Calculated properties

Calculations on a two-dimensional crystal of HfSeO (biaxial in-plane strain ε = +1%) with GGA-PBE (remark: without LO-TO splitting) yield a maximum zone-center phonon frequency (no LO-TO splitting) of 438 1/cm.

Calculations on orthorhombic tin oxide SnO (Pmn2_1) (+2.4% equibiaxial strain in (010)) with LDA (remark: without LO-TO splitting) yield a maximum zone-center phonon frequency (no LO-TO splitting) of 479 1/cm.

Calculations on a sheet of WS2 (+1% biaxial strain in its plane) with GGA-PBEsol (remark: without LO-TO splitting) yield a maximum zone-center phonon frequency (no LO-TO splitting) of 436 1/cm.

Calculations on cubic lanthanum selenide LaSe (Fm-3m) (lattice parameters set to LaTe values) with MS2 (remark: without LO-TO splitting) yield a maximum zone-center phonon frequency (no LO-TO splitting) of 126 1/cm.